Calculated properties

Q: What does rev-vdW-DF2 give for SiCl2SiCl3* → SiCl3* + SiCl2* on the Si-terminated HfSi(210) surface (b < c < a) (remark: not checked against measurements)?
A: The reaction energy (each species adsorbed separately) is -0.80 eV.

Task: estimate the r²SCAN result for interstitial F near the interface of amorphous HfO2 on amorphous InGaZn4O7 (1.9 Å into the amorphous HfO2 from interface 1, bonded to 3 Hf at charge +1, bonded to 4 Hf at charge -1) (remark: one site in one model; shallow levels aren't counted; includes a wider rearrangement of the stack; the defect moves or rebonds away from this site).
Answer: stable charge with the Fermi level at the VBM of amorphous InGaZn4O7 1 e and stable charge with the Fermi level at the CBM of amorphous InGaZn4O7 -1 e

Q: What does HSE06 on r2SCAN geometries give for an O atom (bonded to 2 In, 1 Ga and 1 Zn; 3.54 Å from the defect) at interstitial H (charge -1; as H on metal; nearest metals Ga at 1.6 Å, Ga at 2.7 Å, Zn at 2.7 Å, Zn at 3.0 Å and Zn at 3.3 Å) in amorphous In-Ga-Zn oxide (In:Ga:Zn = 1:2:1) (remark: such values missed their lab check; a learned potential made the glass; usually not the lowest form at this charge)?
A: The quadrupole coupling C_Q of ¹⁷O is 4.62 MHz.

Task: estimate the r²SCAN result for an In atom (bonded to 5 O at 2.11 to 2.17 Å) in amorphous In-Zn oxide (In:Zn = 5:1) (defect-free, quenched sample 7) (remark: such values missed their lab check, which had only other elements; a learned potential made the glass).
Answer: quadrupole coupling C_Q of ¹¹⁵In 189 MHz and field-gradient asymmetry η 0.74

Q: What does PBEsol on r2SCAN+rVV10 geometries give for a short-circuited capacitor of wurtzite Al0.67Sc0.33N (0001) between a Mo(110) bottom electrode and a W(110) top electrode (8 cation planes thick, ordered alloy with zigzag chains of the rarer cation, bcc Mo and bcc W strained to fit the film, abrupt single-domain model, polarized away from the top interface) (remark: the same calculation in HSE06 missed its lab check)?
A: The electron barrier (interface that the polarization points away from) is 0.74 eV, the electron barrier (interface that the polarization points toward) is 1.15 eV, the hole barrier (interface that the polarization points away from) is 2.11 eV and the hole barrier (interface that the polarization points toward) is 1.69 eV.

Q: What does r²SCAN give for interstitial Pd (Pd_i) diffusion in zirconium (Zr) [P63/mmc, No. 194]?
A: The magnetic moment of Pd (in the lowest state) is 0 μB, the relaxation volume (in the lowest state) is 17.2 Å³ and the shortest Pd-Zr distance (in the lowest state) is 2.52 Å.

Q: What does TASK on r2SCAN+rVV10 geometries give for 2H-WSe2 (P63/mmc) with Ru on 4.17% of the W sites (6.7×10²⁰ cm⁻³) (bulk layered crystal, periodic array of neutral dopants, at the undoped r2SCAN+rVV10 lattice, site symmetry mm2, no spin-orbit coupling) (remark: not checked against measurements; another form is close in energy, and other methods may prefer it)?
A: The shift on doping of the fourth-lowest level into which the conduction band edge splits is 0.069 eV, the spectral weight of the fourth-lowest level into which the conduction band edge splits is 14 %, the shift on doping of the fifth-lowest level into which the conduction band edge splits is 0.262 eV and the spectral weight of the fifth-lowest level into which the conduction band edge splits is 11 %.

Q: What does HSE06-D3(BJ)//r2SCAN+rVV10 give for the reaction O-H* + SiMe3(NHSiMe3) + MeNH2 → O-SiMe3* + SiMe3(NH2) + MeNH2 (first ligand exchange) on α-cristobalite SiO2(101) at a hydroxyl coverage of 4.9 nm⁻² (one OH per silanol Si) (lateral cell size 1.63 nm²) (remark: not checked against measurements; the by-product is still bonded)?
A: The reaction energy (from the separated reactants to the adsorbed products, before desorption) is -0.92 eV and the desorption energy of both gaseous products is 0.13 eV.

Q: What does harmonic transition-state theory on RPBE//rev-vdW-DF2 give for the reaction SiI3N(C(CH3)(NCH3))(CH3)* → SiI2N(C(CH3)(NCH3))(CH3)* + I* on Sc/Si-terminated ScSi(010) (axes c < a < b) (remark: it probably has a faster way to split; no saddle, as the path falls straight to the products; a reactant or product has no intact minimum; further bonds break past the saddle)?
A: The log10 of the backward rate constant in s⁻¹ (300 °C, per site at unit coverages) is -3.7.

Q: What does harmonic transition-state theory on RPBE//rev-vdW-DF2 give for the decomposition of *IrH(PF3)4 to *IrH(PF3)3 and *PF3 on CO-modified Ir(111) (CO coverage 5.6 nm⁻²) (lateral cell area: 1.61 nm²) (remark: no saddle was found on the path)?
A: The log10 of the backward rate constant in s⁻¹ (300 °C, per site at unit coverages) is -15.8 and the log10 of the reaction probability per collision from the gas (300 °C, if the layer doesn't block it) is -35.4.

Task: estimate the rev-vdW-DF2 result for OH adsorbed on Mo(110) precovered with 1.1 PhMe per nm² (lateral cell area: 1.75 nm²).
Answer: net Bader charge on the adsorbate -0.65 e, work function change on adsorption -0.19 eV and highest harmonic wavenumber of the adsorbate 3621 cm-1

Q: What does r²SCAN give for an In atom (bonded to 5 O; 3.52 Å from the defect) at interstitial H (charge -1; as H on metal; nearest metals In at 1.8 Å, In at 2.1 Å, In at 2.3 Å, In at 2.8 Å and In at 3.5 Å) in amorphous oxide of In and Ga in the atomic ratio 3:1 (remark: not checked against measurements; a learned potential made the glass; usually not the lowest form at this charge; without the cell's charged background, about 0.2 eV higher per unit of positive charge; with the core hole its sign may differ)?
A: The initial-state In 1s binding-energy shift (relative to its element's mean in the defect-free film) is -0.24 eV and the initial-state In 1s binding-energy shift (relative to the same atom without the defect) is -0.31 eV.